Calculated properties

- InSbTe3 in No. 160: PBE+D3(BJ) unit-cell parameter a 4.276 Å, c-axis lattice parameter 29.17 Å, mass per unit volume 6.680 g/cc, mean nearest-neighbour distance 2.985 Å